hexagonal SrTaGe3 in P6_3/mmc was studied in r²SCAN, where its R(450 nm) equals 49 %, its R(550 nm) equals 52 %, its R(633 nm) equals 53 % and its R(650 nm) equals 53 %.
Within r²SCAN, monoclinic Mg2InSi in P2_1/m is found to have a R(450 nm) of 68 %, a R(550 nm) of 64 %, a R(633 nm) of 59 % and a R(650 nm) of 58 %.
Within r²SCAN, cubic CaPd4Ag in F-43m is found to have a R(450 nm) of 51 %, a R(550 nm) of 60 %, a R(633 nm) of 60 % and a R(650 nm) of 62 %.
tetragonal Y2Sc in I4/mmm was studied in r²SCAN, where its R(450 nm) equals 47 %, its R(550 nm) equals 50 %, its R(633 nm) equals 49 % and its R(650 nm) equals 50 %.
orthorhombic CaLa3Au2 in Pmc2_1 was studied in r²SCAN, where its R(450 nm) equals 52 %, its R(550 nm) equals 59 %, its R(633 nm) equals 63 % and its R(650 nm) equals 63 %.
La6PdGa2 in P-62m was studied in r²SCAN, where its R(450 nm) equals 56 %, its R(550 nm) equals 61 %, its R(633 nm) equals 62 % and its R(650 nm) equals 63 %.
tetragonal Ti4PdCu in P4/mmm was studied in r²SCAN, where its R(450 nm) equals 57 %, its R(550 nm) equals 63 %, its R(633 nm) equals 63 % and its R(650 nm) equals 63 %.
Nb4GeC2Sb in P-6m2 was studied in r²SCAN, where its R(450 nm) equals 52 %, its R(550 nm) equals 49 %, its R(633 nm) equals 56 % and its R(650 nm) equals 56 %.